First-principles data

crystal & system & method & remark & bilayer binding energy [J/m2] \\
\hline
InGaSSe2 & sheet, two layers, parallel, Se over Se & rev-vdW-DF2 & - & 0.173 \\
Sb2SSe2 & sheet, two layers, turned 180°, Se over Se & r2SCAN+D3(BJ) & - & 0.195 \\
CdBr2 (cadmium bromide) & sheet, two layers, parallel, Br over a deeper Br & r2SCAN+D3(BJ) & - & 0.186 \\
BSe (boron monoselenide) & sheet, two layers, turned 180°, Se over Se & rVV10 & - & 0.260 \\
Sc2Se3 (scandium(III) selenide) & sheet, two layers, turned 180°, Se over a deeper Se & HSE06+D3 & doubtful: two programs disagree under rev-vdW-DF2 & 0.217 \\
SiS2 (silicon disulfide) & sheet, two layers, turned 180°, S over S & r2SCAN+D3(BJ) & - & 0.206 \\
NiO2 (nickel dioxide) & sheet, two layers, turned 180°, O over Ni & PET-OMAD-S+D3(BJ) (machine-learned potential) & - & 0.409 \\
LuOBr (lutetium oxybromide) & sheet, two layers, parallel, Br over O & r2SCAN+D3(BJ) & - & 0.252 \\